Simulation summary

compound	space group	system	method	result
Zr2V3Ru(10-10) surface	P63/mmc	13.6 Å film	SG4	work function 3.45 eV
Ba2CuZn(10-10) surface	P63/mmc	11.5 Å film	r2SCAN	mean distance to the nearest neighbour 2.917 Å; distance between the film's outermost nuclei 10.20 Å; shortest distance between two atoms 2.502 Å
Mg8NiPd5Cu2	P2/m	-	PBEsol	formation energy -0.45 eV per atom
Hf5ZrCO2	Cm	-	PBEsol	bulk modulus 180 GPa